{"compound": "isolated Li⁰–Hf⁰ atom pair", "system": "lowest electronic state found, relative to the separate atoms", "method": "scalar-relativistic ωB97M-V", "remark": "not checked against measurements", "energy relative to the separated atoms at R = 0.4 Å [eV]": 680.1, "energy relative to the separated atoms at R = 0.45 Å [eV]": 488.1, "energy relative to the separated atoms at R = 0.5 Å [eV]": 356.8, "energy relative to the separated atoms at R = 0.6 Å [eV]": 201.7}
{"compound": "isolated V⁰–Rb⁰ atom pair", "system": "lowest electronic state found, relative to the separate atoms", "method": "scalar-relativistic CCSD(T)", "remark": "not checked against measurements", "energy relative to the separated atoms at R = 0.8 Å [eV]": 315.9, "energy relative to the separated atoms at R = 0.9 Å [eV]": 198.1, "energy relative to the separated atoms at R = 1 Å [eV]": 128.0, "energy relative to the separated atoms at R = 1.1 Å [eV]": 84.14, "energy relative to the separated atoms at R = 1.2 Å [eV]": 55.74, "energy relative to the separated atoms at R = 1.3 Å [eV]": 37.46}
{"compound": "isolated Na⁰–K⁰ atom pair", "system": "lowest electronic state found, relative to the separate atoms", "method": "scalar-relativistic ωB97M-V", "remark": "not checked against measurements", "energy relative to the separated atoms at R = 0.125 Å [eV]": 10550.3, "energy relative to the separated atoms at R = 0.15 Å [eV]": 7731.5, "energy relative to the separated atoms at R = 0.2 Å [eV]": 4491.2, "energy relative to the separated atoms at R = 0.25 Å [eV]": 2819.4, "energy relative to the separated atoms at R = 0.3 Å [eV]": 1894.4, "energy relative to the separated atoms at R = 0.35 Å [eV]": 1351.0}
{"compound": "isolated He⁰–Sc⁰ atom pair", "system": "lowest electronic state found, relative to the separate atoms", "method": "scalar-relativistic r2SCAN", "remark": "not checked against measurements", "energy relative to the separated atoms at R = 0.6 Å [eV]": 78.86, "energy relative to the separated atoms at R = 0.7 Å [eV]": 51.03, "energy relative to the separated atoms at R = 0.8 Å [eV]": 34.40, "energy relative to the separated atoms at R = 0.9 Å [eV]": 23.41, "energy relative to the separated atoms at R = 1 Å [eV]": 15.85, "energy relative to the separated atoms at R = 1.1 Å [eV]": 10.61}
{"compound": "isolated Pd⁰–Hf⁰ atom pair", "system": "lowest electronic state found, relative to the separate atoms", "method": "scalar-relativistic Hartree-Fock", "remark": "not checked against measurements", "energy relative to the separated atoms at R = 0.8 Å [eV]": 639.4, "energy relative to the separated atoms at R = 0.9 Å [eV]": 376.9, "energy relative to the separated atoms at R = 1 Å [eV]": 226.8}
{"compound": "isolated Na⁰–Zr⁰ atom pair", "system": "lowest electronic state found, relative to the separate atoms", "method": "scalar-relativistic r2SCAN", "remark": "not checked against measurements; r2SCAN's free Zr atom has a configuration that isn't the lowest in CCSD(T)", "energy relative to the separated atoms at R = 0.8 Å [eV]": 184.5, "energy relative to the separated atoms at R = 0.9 Å [eV]": 121.1, "energy relative to the separated atoms at R = 1 Å [eV]": 82.78, "energy relative to the separated atoms at R = 1.1 Å [eV]": 57.55, "energy relative to the separated atoms at R = 1.2 Å [eV]": 39.67, "energy relative to the separated atoms at R = 1.3 Å [eV]": 27.19}
{"compound": "isolated Rh⁰–Hf⁰ atom pair", "system": "lowest electronic state found, relative to the separate atoms", "method": "scalar-relativistic CCSD(T)", "remark": "not checked against measurements", "energy relative to the separated atoms at R = 0.4 Å [eV]": 7346.0, "energy relative to the separated atoms at R = 0.45 Å [eV]": 5108.8, "energy relative to the separated atoms at R = 0.5 Å [eV]": 3578.8, "energy relative to the separated atoms at R = 0.7 Å [eV]": 1070.4, "energy relative to the separated atoms at R = 0.8 Å [eV]": 619.1, "energy relative to the separated atoms at R = 0.9 Å [eV]": 360.9}
{"compound": "isolated Ar⁰–Nb⁰ atom pair", "system": "lowest electronic state found, relative to the separate atoms", "method": "scalar-relativistic LDA", "remark": "not checked against measurements", "energy relative to the separated atoms at R = 2 Å [eV]": 1.435, "energy relative to the separated atoms at R = 2.2 Å [eV]": 0.225, "energy relative to the separated atoms at R = 2.4 Å [eV]": -0.176, "energy relative to the separated atoms at R = 2.6 Å [eV]": -0.248, "energy relative to the separated atoms at R = 2.8 Å [eV]": -0.216}